Computed values

r2SCAN run on Ag2AsCuS4 (No. 82) finished: frequency of the strongest IR mode = 347 cm-1, integrated IR intensity (strongest peak) = 595 km/mol, total IR intensity = 1469 km/mol, highest polar longitudinal optical phonon frequency = 363 cm-1
r2SCAN run on ilmenite zinc tin trioxide finished: frequency of the strongest IR mode = 457 cm-1, integrated IR intensity (strongest peak) = 1126 km/mol, total IR intensity = 3253 km/mol, highest polar longitudinal optical phonon frequency = 649 cm-1
r2SCAN+rVV10 and r2SCAN run on CdMgTe2 (No. 6) finished: frequency of the strongest IR mode = 237 cm-1, integrated IR intensity (strongest peak) = 182 km/mol, total IR intensity = 615 km/mol, highest polar longitudinal optical phonon frequency = 283 cm-1
r2SCAN+rVV10 and r2SCAN run on AgLa5Se8 (No. 82) finished: frequency of the strongest IR mode = 131 cm-1, integrated IR intensity (strongest peak) = 894 km/mol, total IR intensity = 4327 km/mol, highest polar longitudinal optical phonon frequency = 209 cm-1
r2SCAN run on Ba3GeMgN4 (No. 52) finished: frequency of the strongest IR mode = 454 cm-1, integrated IR intensity (strongest peak) = 2367 km/mol, total IR intensity = 9398 km/mol, highest polar longitudinal optical phonon frequency = 633 cm-1
r2SCAN+rVV10 and r2SCAN run on AsCa2I (No. 166) finished: frequency of the strongest IR mode = 198 cm-1, integrated IR intensity (strongest peak) = 775 km/mol, total IR intensity = 1102 km/mol, highest polar longitudinal optical phonon frequency = 259 cm-1
r2SCAN run on Ca2Pt3O8 (R-3m) finished: frequency of the strongest IR mode = 537 cm-1, integrated IR intensity (strongest peak) = 3312 km/mol, total IR intensity = 7039 km/mol, highest polar longitudinal optical phonon frequency = 661 cm-1
r2SCAN run on CFLaN2 (No. 63) finished: frequency of the strongest IR mode = 2085 cm-1, integrated IR intensity (strongest peak) = 3500 km/mol, total IR intensity = 5639 km/mol, highest polar longitudinal optical phonon frequency = 2214 cm-1
r2SCAN run on O2RbSc (No. 166) finished: frequency of the strongest IR mode = 253 cm-1, integrated IR intensity (strongest peak) = 2500 km/mol, total IR intensity = 3189 km/mol, highest polar longitudinal optical phonon frequency = 601 cm-1
r2SCAN run on AgBS2 (No. 122) finished: frequency of the strongest IR mode = 647 cm-1, integrated IR intensity (strongest peak) = 726 km/mol, total IR intensity = 1659 km/mol, highest polar longitudinal optical phonon frequency = 681 cm-1
r2SCAN+rVV10 and HSE06 run on MnPRb (No. 129) finished: frequency of the strongest IR mode = 271 cm-1, integrated IR intensity (strongest peak) = 558 km/mol, total IR intensity = 667 km/mol, highest polar longitudinal optical phonon frequency = 318 cm-1
r2SCAN run on Ge(SO4)2 (R3) finished: frequency of the strongest IR mode = 1002 cm-1, integrated IR intensity (strongest peak) = 2007 km/mol, total IR intensity = 8462 km/mol, highest polar longitudinal optical phonon frequency = 1410 cm-1